First-principles data

Ca1 Cu4 Sc2 Si4 (Immm, No. 71) was studied in DFT-r2SCAN, where its DOS at the Fermi level equals 0.28 per eV per atom.